Computed values

## Fe3ReGe8 (space group C222)
SevenNet-0 (machine-learned potential) results
remark: doubtful: it relaxed to a cell whose proportions differ from the given one's by over 8%
lowest optical phonon at the zone centre (negative if imaginary): -92.02 cm⁻¹

## Ti2ZrN3 (space group P-3m1), under an applied pressure of 2.5 GPa
PET-OMat-S (machine-learned potential) results
lowest optical phonon at the zone centre (negative if imaginary): 148.2 cm⁻¹